Calculated properties

Compound  Space group  Case  Functional  Remark  Result
Co2BiO6  P-31m  (11-20) surface, 4.9 Å film  DFT-r2SCAN  -  density of states within about 0.2 eV of the Fermi level 0.324 states/eV per atom; spin polarisation near the Fermi level -69.16 %; largest spin moment on one atom 0.949 μB
Al4NiPtRu2 (110)  P4/mmm  8.5 Å thick layer  DFT-PBEsol  -  density of states within about 0.2 eV of the Fermi level 0.495 states/eV per atom
Ni2Si2TiW (010)  P21/m  9.0 Å thick layer  OFR2  -  density of states within about 0.2 eV of the Fermi level 0.699 states/eV per atom
BaIn6Ir4 (001)  I-42m  9.9 Å thick layer  DFT-PBEsol  -  density of states within about 0.2 eV of the Fermi level 0.699 states/eV per atom
Ta3NbMn2  P4/mmm  (110) surface, 8.7 Å film  DFT (LDA)  -  density of states within about 0.2 eV of the Fermi level 1.098 states/eV per atom
Ni3Rh2  -  (001) thin film, around 13 Å thick, {110} surface in the parent cubic setting, substitutional Co on the outermost Ni sites  DFT-HSE06  -  density of states within about 0.2 eV of the Fermi level 0.377 states/eV per atom; spin polarisation near the Fermi level -32.99 %; largest spin moment on one atom 2.297 μB
BiCoLa3 (100)  I4/mcm  3.7 Å thick layer  DFT-HSE06  doubtful  density of states within about 0.2 eV of the Fermi level 0.329 states/eV per atom
BaGa3Ni (100)  I4mm  6.6 Å thick layer  GAM  -  density of states within about 0.2 eV of the Fermi level 0.734 states/eV per atom
AgRu5Sc6 (001)  Immm  20.2 Å thick layer  DFT (LDA)  -  density of states within about 0.2 eV of the Fermi level 0.651 states/eV per atom
Co2Pt  -  (110) thin film, around 7 Å thick, {100} surface in the parent cubic setting, substitutional Rh on the outermost Co sites  LDA (VWN)  -  density of states within about 0.2 eV of the Fermi level 1.555 states/eV per atom; spin polarisation near the Fermi level -13.36 %; largest spin moment on one atom 1.758 μB
ThPtAl  P-62m  (10-10) surface, 12.5 Å film  r2SCAN+SOC  -  density of states within about 0.2 eV of the Fermi level 0.605 states/eV per atom
In2ScZn  -  (001) thin film, approximately 7 Å in thickness, {0001}-oriented in the parent hexagonal frame, mercury in place of the outermost indium  DFT-PBEsol  -  density of states within about 0.2 eV of the Fermi level 0.573 states/eV per atom
Co2Ir3Ru2 (100)  C2/m  4.3 Å thick layer  DFT-HSE06  doubtful: the run may have ended in a false, metastable or unconverged electronic or spin state  density of states within about 0.2 eV of the Fermi level 0.463 states/eV per atom; spin polarisation near the Fermi level -6.05 %; largest spin moment on one atom 2.501 μB
Fe4Si2Tm (100)  P42/mnm  6.9 Å thick layer  DFT-PBEsol  -  density of states within about 0.2 eV of the Fermi level 2.021 states/eV per atom; spin polarisation near the Fermi level -61.64 %; largest spin moment on one atom 1.853 μB
In2Zn4Zr3  C2/m  -  DFT (LDA)  -  density of states within about 0.2 eV of the Fermi level 0.465 states/eV per atom
SiTaZr  -  (001) thin film, thickness: approx. 7 Å, indexing: ordered cell, substitution: Hf for outermost Zr  DFT-r2SCAN  -  density of states within about 0.2 eV of the Fermi level 0.550 states/eV per atom
AsNb2P (010)  Imm2  15.3 Å thick layer  rMS-RPBEl  -  density of states within about 0.2 eV of the Fermi level 0.448 states/eV per atom
Mg4Cu2Zn  R-3m  (0001) surface, 7.0 Å film  HSEsol  doubtful  density of states within about 0.2 eV of the Fermi level 0.331 states/eV per atom
Al2BaPt2  I4/mmm  -  WC  -  density of states within about 0.2 eV of the Fermi level 0.430 states/eV per atom
CoNi2Se4  C2/m  -  DFT-PBEsol  -  density of states within about 0.2 eV of the Fermi level 0.628 states/eV per atom
FeRhS4  P21/c  (010) surface, 8.2 Å film  DFT-HSE06  -  density of states within about 0.2 eV of the Fermi level 0.266 states/eV per atom
In8Sr (100)  I4/mmm  4.9 Å thick layer  DFT-PBEsol  doubtful  density of states within about 0.2 eV of the Fermi level 0.842 states/eV per atom
MgPSn (100)  P4/nmm  4.4 Å thick layer  DFT (LDA)  doubtful  density of states within about 0.2 eV of the Fermi level 0.215 states/eV per atom
Pd3RhSc4 (110)  P4/mmm  6.8 Å thick layer  r2SCAN+SOC  doubtful  density of states within about 0.2 eV of the Fermi level 0.670 states/eV per atom
Co3Pd2Ni3  R3m  (11-20) surface, 5.1 Å film  DFT-PBEsol  -  density of states within about 0.2 eV of the Fermi level 1.398 states/eV per atom; spin polarisation near the Fermi level -75.82 %; largest spin moment on one atom 1.969 μB
GeHfTi (001)  I4/mmm  22.1 Å thick layer  DFT-PBEsol  -  density of states within about 0.2 eV of the Fermi level 0.925 states/eV per atom
As2AuPdSr  P4/nmm  -  DFT (LDA)  -  density of states within about 0.2 eV of the Fermi level 0.307 states/eV per atom
YB2C  Pbam  (100) surface, 6.7 Å film  MS-B86bl  -  density of states within about 0.2 eV of the Fermi level 0.152 states/eV per atom
AuInPd4 (100)  C2/m  16.8 Å thick layer  HISS  doubtful  density of states within about 0.2 eV of the Fermi level 0.272 states/eV per atom
IrO4Ti  -  (110) thin film, ~9 Å slab cut parallel to the {100} planes of the tetragonal parent structure  TM  -  density of states within about 0.2 eV of the Fermi level 0.525 states/eV per atom
AuSn2  C2/c  (001) surface, 10.7 Å film  DFT (LDA)  doubtful  density of states within about 0.2 eV of the Fermi level 0.520 states/eV per atom
CuIn3 (110)  P21/m  7.1 Å thick layer  optPBE-vdW  doubtful  density of states within about 0.2 eV of the Fermi level 0.402 states/eV per atom